{"compound": "diamond (C)", "system": "V(C)–Al(C), charge -1, spin 1, about D3d symmetry, nucleus: C with 4 C at 1.53 to 1.55 Å, 2.45 Å from the atom with the most spin, mean of 12 alike", "method": "hybrid DFT (HSE06)", "principal ¹³C hyperfine value (smallest in size) [MHz]": 3.62, "principal ¹³C hyperfine value (middle in size) [MHz]": 3.68, "principal ¹³C hyperfine value (largest in size) [MHz]": 7.45, "core-polarization part of the isotropic ¹³C hyperfine coupling [MHz]": -1.21}
{"compound": "3C-SiC", "space_group": "F4̄3m, #216", "system": "Ni(Si) center, 3C polytype, charge 0, spin 1, about Cs symmetry, nucleus: C with 3 Si at 1.86 to 1.87 Å and 1 Ni at 1.96 Å, 1.96 Å from the atom with the most spin, mean of 2 alike", "method": "hybrid DFT (HSE06)", "principal ¹³C hyperfine value (smallest in size) [MHz]": 14.9, "principal ¹³C hyperfine value (middle in size) [MHz]": 19.2, "principal ¹³C hyperfine value (largest in size) [MHz]": 47.6, "core-polarization part of the isotropic ¹³C hyperfine coupling [MHz]": -11.4}